First-principles data

Sn3IrF3 (R-3c, #167)
functional: r2SCAN+rVV10
¹¹⁹Sn quadrupole splitting: 5.67 mm/s